First-principles data

[PBEsol] hydroxylated α-Al2O3(0001) with a bridging OH density of 15.3 nm⁻², band of the rock of CH3 bonded to N (mixed with the antisymmetric deformation of CH3 bonded to N; the highest in wavenumber of 3 such; one mode per cell) at the reacting site after the step O-H* + SiMe2(NMe2)2 → O-SiMe2(NMe2)* + HNMe2, 1.4 nm² per periodic cell (remark: not checked against measurements; the product may have lower forms): IR intensity per cell with the field normal to the surface = 5.1 km/mol
[PBEsol] α-cristobalite SiO2(101) with 4.9 single silanols per nm², band of the antisymmetric C-H stretch of CH3 bonded to O (2 modes per cell) at the reacting site after the step O-H* + Hf(MeCp)2Me(OMe) → O-Hf(MeCp)2(OMe)* + CH4, 1.6 nm² cell (remark: not checked against measurements; the product may have lower forms; rough, from few k-points): sum of the two in-plane components of the infrared intensity per cell = 38 km/mol
[PBEsol] clean, 2×1-reconstructed (001) face of silicon, band of the antisymmetric deformation of SiH3 bonded to Ge (2 modes per cell) at the reacting site after the step SiH4(g) → SiH3* + H* (at neighbouring atoms of two dimers in one row (bare Si and bare Ge)), 2.4 nm² per periodic cell (remark: not checked against measurements; the product may have lower forms): IR intensity per cell with the field normal to the surface = 0.6 km/mol
[PBEsol] (111)-oriented Ge with H surface termination, band of the Ge-H stretch of GeH bonded to three Ge (one mode per cell) at the reacting site before the step GeH3(g) + H* → GeH4(g) (at a surface Ge atom), 1.2 nm² per periodic cell (remark: not checked against measurements): IR intensity per cell with the field normal to the surface = 22 km/mol
[rev-vdW-DF2] H/4H-SiC(0001) (1 ML, Si on-top sites), band of the symmetric Mo-O stretch of O bonded to Mo (one mode per cell) at the reacting site after the step Si-H* + MoO2Cl2 → Si-MoO2Cl* + HCl, 1.0 nm² per periodic cell (remark: not checked against measurements; the product may have lower forms): IR intensity per cell with the field normal to the surface = 5.1 km/mol
[r2SCAN+rVV10] (0001) surface of β-Si3N4 bearing 6.0 NH2 and 6.0 NH per square nanometer, band of the symmetric C-H stretch of CH3 bonded to Si (2 modes per cell) at the reacting site after the step N-H* + SiMe3Cl → N-SiMe2Cl* + CH4, 1.5 nm² per periodic cell (remark: not checked against measurements; the product may have lower forms): IR intensity per cell with the field normal to the surface = 3.5 km/mol
[r2SCAN+rVV10] hydroxylated hexagonal La2O3(0001) at a coverage of 10.0 OH per nm², band of the bend of OH bonded to three La (mixed with the skeletal bend at OH bonded to three La; antisymmetric La-O stretch of OH bonded to three La; the 6th highest in wavenumber of 6 such; 10 modes per cell), 1.2 nm² per periodic cell (remark: not checked against measurements; one of several forms of this termination; less sure, as it couples to atoms that were held): IR intensity per cell with the field normal to the surface = 44 km/mol
[r2SCAN+rVV10] HfO2(-111) (monoclinic, hydroxylated, terminal OH 2.3/nm², bridging OH 2.3/nm²), band of the symmetric C-H stretch of CH3 bonded to Si (the higher in wavenumber of 2 such; one mode per cell) at the reacting site after the step O-H* + SiMe2(NMe2)2 → O-SiMe2(NMe2)* + HNMe2, 1.3 nm² per periodic cell (remark: not checked against measurements; the product may have lower forms): IR intensity per cell with the field normal to the surface = 4.8 km/mol
[PBEsol] clean Si0.25Ge0.75(001)-2×1, band of the symmetric Si-Cl stretch of Cl bonded to Si (mixed with the Si-Si stretch of SiH bonded to two Cl and Si; one mode per cell) at the reacting site after the step SiH2Cl2(g) → SiHCl2* + H* (at the two atoms of one dimer (bare Si and bare Si)), 2.5 nm² cell (remark: not checked against measurements; the product may have lower forms): IR intensity per cell with the field normal to the surface = 23 km/mol
[PBEsol] clean AlAs(110), band of the bend of AsH bonded to Al and C (the higher in wavenumber of 2 such; one mode per cell) at the reacting site after the step AsH2C(CH3)3(g) → AsHC(CH3)3* + H* (at two bonded surface atoms (bare Al and bare As)), 1.4 nm² per periodic cell (remark: not checked against measurements; the product may have lower forms; rough, from few k-points): sum of the two in-plane components of the infrared intensity per cell = 33 km/mol
[PBEsol] AlN(0001) with three NH2 and one NH3 per four surface Al atoms (one adsorbate on each), band of the wag of NH2 bonded to Al (mixed with the rock of NH2 bonded to Al; the 2nd highest in wavenumber of 3 such; 2 modes per cell), 1.0 nm² per periodic cell (remark: not checked against measurements; the slab has an unscreened polarization field): IR intensity per cell with the field normal to the surface = 0.0 km/mol
[rev-vdW-DF2] hydroxylated (-111) face of monoclinic-phase ZrO2 with bridge-bonded OH at an areal density of 4.5 nm⁻², band of the bend of OH bonded to two Zr (one mode per cell) at the reacting site before the step O-H* + SiMe3(NMe2) → O-SiMe3* + HNMe2, 1.3 nm² per periodic cell (remark: not checked against measurements): IR intensity per cell with the field normal to the surface = 5.7 km/mol